Computed values

r2SCAN+rVV10 predicts that a polar o-phase (Pca21) Hf0.5Zr0.5O2 (010) film with 6 layers of metal ions and vacuum on both sides (polarization along the c axis, alternating Hf/Zr layers, coverage of 2 HCl per 27 Å² on each surface) (remark: not checked against measurements; the bare film is only metastable; sensitive to the arrangement of H) has a change in ionisation energy from the bare film (from the bulk band edge, mean of both faces) of 1.01 eV.

r2SCAN+rVV10 predicts that a free-standing ZrO2 slab (parent phase: tetragonal P42/nmc, orientation: (110), cation layers: 6) (1 adsorbed H2O per face per 26 Å² surface unit cell, indices based on a 3.6 × 3.6 × 5.2 Å unit cell) (remark: not checked against measurements; the bare film is only metastable; it may have no barrier to the lower form; sensitive to the arrangement of H; only metastable) has a change in ionisation energy from the bare film (from the bulk band edge, mean of both faces) of -0.94 eV.